Mg2TiZr(110) (space group P4mm), 6.3 Å film by GGA-PBEsol -> theoretical band gap 0.00 eV